Ru-Pd-Al compound Ru3PdAl4 [Pmmm] by r2SCAN => DOS(EF) 0.44 per eV per atom
clinopyroxene MgGeO3 by r2SCAN => mean atoms-in-molecules (AIM) charge on Mg 1.77 e, mean atoms-in-molecules (AIM) charge on Ge 2.46 e, mean atoms-in-molecules (AIM) charge on O -1.41 e
Mg2RhIrO8 [Cmmm] by r2SCAN => average rhodium spin moment with its induced spin polarisation included 1.99 μ_B
Ca2HfS4 [Pbam] by r2SCAN => volume per atom 23 Å³/atom
K2Pd3Ag [R-3m] by r2SCAN => DOS(EF) 0.31 per eV per atom
cesium lanthanum gadolinium sulfide (Cs2LaGdS4) [P-3m1] by r2SCAN+rVV10 => net magnetic moment μ 0.0 Bohr magnetons per atom
BaSnOS [Pbcm] by r2SCAN+rVV10 => volume per atom 26 Å³/atom
Ti-Pt compound TiPt [P21/m] by r2SCAN => total DOS at the Fermi energy calculated with SOC 0.62 per eV per atom, cohesive energy with SOC 5.90 eV/atom